Calculated properties

* monoclinic Tl2Ge2Br3I3 (Cm): GGA-PBEsol average nearest-neighbor distance at the 12-coordinate Tl site 4.006 angstrom